Calculated properties

ordered In₀.₂₅Al₀.₇₅Sb (P4̄3m, No. 215), C atom occupying a Sb lattice site (CSb), at the defect's most favorable μ limit by r2SCAN+rVV10 with HSE06 band edges => charge-state 0 formation energy (EF at the VB maximum) 2.46 eV, charge-state -1 formation energy (EF at the VB maximum) 2.51 eV
Hf2MoO6 (P-1), (01-1) surface, ending in O over O and Hf2MoO2 by r2SCAN+U => energy of occupied surface states above the valence band maximum 0.82 eV, direction-averaged surface stress (tensile positive) 3.5 N/m
YCuOSe (P4/nmm), Se vacancy, in the growth that favours it most by r2SCAN with HSE06 band edges => midgap formation energy 2.18 eV
Ti3Ni4Sb4 (I-42m), (110) surface, ending in Ni over Ti2Sb2, from the bulk band edges by DFT-HSE06 => VBM depth below vacuum 4.6 eV
Cu₂ZnSiTe₃S (Cm, No. 8), Al atom occupying a Zn lattice site (AlZn), at the defect's most favorable μ limit by r2SCAN with HSE06 band edges => charge-state +1 formation energy (EF at the VB maximum) 0.56 eV, charge-state 0 formation energy (EF at the VB maximum) 1.64 eV, charge-state -1 formation energy (EF at the VB maximum) 3.07 eV
Ba₂FeO₃F (P4/nmm, No. 129), (102) facet, top layer half a plane of O, then Fe, half a plane of Ba, O, half a plane of O and F by r2SCAN+U => O surface-atom displacement along the outward normal, referenced to the slab center 0.06 Å
Li₃BO₃ (P2₁/c, No. 14), missing Li atom (VLi), atomic position 4e: 0.22, 0.02, 0.89 by DFT-HSE06 (remark: further charges may be stable) => (0/-1) defect level above the top of the valence band 0.69 eV, (0/-1) defect level below the bottom of the conduction band 6.58 eV
silver tantalum sulfide Ag₃TaS₄ (P4̄3m, No. 215), F atom occupying a S lattice site (FS), at the defect's most favorable μ limit by r2SCAN+rVV10 with HSE06 band edges => midgap formation energy 2.28 eV
wurtzstannite Cu₂ZnSiSe₄, N atom occupying a Se lattice site (NSe), Wyckoff site 2a, x = 0, y = 0.68, z = 0.35 by DD-RSH-CAM (remark: further charges may be stable) => ZPL of the conduction-band-to-defect transition (initial charge state 0) 1.39 eV, lattice reorganization energy λ (e⁻ capture, initial q = 0) 0.22 eV, mean phonon energy of the q → q − 1 electron-capture transition with q = 0 59 meV, lower bound to the Huang-Rhys S factor for electron capture at a centre in charge state 0 3.7, classical electron capture barrier for charge state 0 1.57 eV, PL peak position for radiative electron capture by the 0 charge state 1.17 eV
ordered Cd₀.₈Zn₀.₂S (R3m, No. 160), antisite S on the Zn sublattice (SZn) by r2SCAN with HSE06 band edges => number of unpaired electrons in the +2 charge state 0.00, number of unpaired electrons in the +1 charge state 1, number of unpaired electrons in the 0 charge state 0.00, number of unpaired electrons in the -1 charge state 1, number of unpaired electrons in the -2 charge state 0.00
CrICl₂ (C2/m, No. 12) by r2SCAN+U+rVV10 => enthalpy of formation -1.1 eV atom⁻¹ [measured: CrICl2 (phase not stated): formation enthalpy = -100 kcal/mol (298 K)]
o-HfO₂ (Pca2₁, No. 29), complex of a Mg atom occupying a Hf lattice site and a F atom occupying an O lattice site (MgHf–FO) by DFT-r2SCAN => metastable (0/-1) defect level above the top of the valence band 0.12 eV, metastable (-1/-2) defect level above the top of the valence band 5.05 eV, metastable (-2/-3) defect level above the top of the valence band 4.85 eV
CdZnSe2 (P3m1), (10-12) surface, ending in half a plane of Zn over CdSe, from the bulk band edges by r2SCAN+rVV10 => VBM depth below vacuum 5.8 eV
wurtzite GaN (P63mc), Fe on Ga's site next to interstitial F by DFT-HSE06 (remark: Fe_Ga–F_i can rearrange into a lower defect) => defect magnetic moment μ in the q = 0 state 4 μB, defect magnetic moment μ in the q = -1 state 5 μB
plutonium rhodium boride PuRh₃B₂ (P6/mmm, No. 191) by DFT-r2SCAN => shortest Rh–B distance 2.17 Å, nearest-neighbour Pu–Pu distance 2.89 Å
titanium tin oxide TiSn₃O₈ (Immm, No. 71) by DFT-r2SCAN => shortest Ti–O distance 1.97 Å, shortest Sn–O distance 2.02 Å
wurtzite ZnO, N atom occupying an O lattice site (NO) by DFT-r2SCAN (remark: the host may rearrange around N_O(+3)) => (+3/0) defect level above the top of the valence band -0.55 eV
corundum (Al₂O₃), complex of a Ti atom occupying an Al lattice site and a C atom occupying an Al lattice site (TiAl–CAl) by DFT-r2SCAN (remark: C_Al–Ti_Al(-1) has rearranged away from the named sites) => complex binding energy for C_Al′ + Ti_Al× -> (C_Al–Ti_Al)′ (isolated defects minus complex) 1.34 eV
aluminum sulfide AlS (C2/m, No. 12) by r2SCAN+rVV10 => shortest Al–S distance 2.31 Å
A-type La₂O₃, complex of a N atom occupying an O lattice site and a N atom occupying an O lattice site (NO–NO) by DFT-r2SCAN (remark: N_O–N_O(+4) may not be converged; a level of N_O–N_O may be missing) => (+4/+3) defect level above the top of the valence band 1.08 eV
LaGaBi2 (P6/mmm), neutral La vacancy, La-rich by r2SCAN+rVV10 => unrelaxed formation energy E_f 5.06 eV
Ca2PdPtSn4 (Amm2), (010) surface, ending in Ca2PdPtSn4 over Ca2PdPtSn4 by DFT-r2SCAN => direction-averaged surface stress (tensile positive) 1.8 N/m
calcium zirconium oxide Ca₂Zr₃O₈ (C2/m, No. 12), antisite Zr on the Ca sublattice (ZrCa) by r2SCAN with HSE06 band edges (remark: further charges may be stable) => number of unpaired electrons in the +2 charge state 0.00, number of unpaired electrons in the +1 charge state 1
half-Heusler ScPdSb, (100) facet, top layer Pd, then ScSb, from the bulk band edges by DFT-HSE06 => conduction band minimum below the vacuum level 3.2 eV
strontium titanium nitride Sr₅Ti₂N₆ (C2/c, No. 15), Co atom occupying a Ti lattice site (CoTi) by r2SCAN with HSE06 band edges (remark: further charges may be stable) => number of unpaired electrons in the +2 charge state 1, number of unpaired electrons in the -1 charge state 4, number of unpaired electrons in the -2 charge state 3
barium hafnium sulfide Ba₂HfS₄ (I4/mmm, No. 139), (110) facet, top layer half a plane of S, then Ba₂HfS₂ by r2SCAN+rVV10 => direction-averaged surface stress (tensile positive) 0.4 N/m
PtSe (P42/mmc), (100) surface, ending in half a plane of PtSe2 over Pt by DFT-r2SCAN => direction-averaged surface stress (tensile positive) -0.4 N/m
manganese rhodium oxide MnRh₂O₄ (Fd3̄m, No. 227), (100) facet, top layer half a plane of Mn, then 2 O, from the bulk band edges by DFT-HSE06 => VBM depth below vacuum 5.3 eV
calcium nickel copper silicide Ca₂Ni₃CuSi₂ (P3m1, No. 156), (101̄1) facet, top layer half a plane of Ni, then Cu by DFT-r2SCAN => electron work function 3.6 eV
sodium manganese fluoride NaMnF₄ (P2₁/c, No. 14), (010) facet, top layer F, then F, from the bulk band edges by r2SCAN+U => conduction band minimum below the vacuum level 5.1 eV
bismuth fluoride BiF₅ (I4/m, No. 87), Sn atom occupying a Bi lattice site (SnBi), in equilibrium with the host's decomposition products by r2SCAN+rVV10 with HSE06 band edges => charge-state +1 formation energy (EF at the VB maximum) 0.47 eV, charge-state 0 formation energy (EF at the VB maximum) 1.35 eV, charge-state -1 formation energy (EF at the VB maximum) 4.16 eV
indium gallium zinc oxide InGaZnO₄ (P2/m, No. 10), missing Ga atom (VGa), ordered arrangement of the alloy atoms by DFT-HSE06 (remark: the host may rearrange around v_Ga(0); v_Ga can rearrange into a lower defect) => defect magnetic moment μ in the q = 0 state 1 μB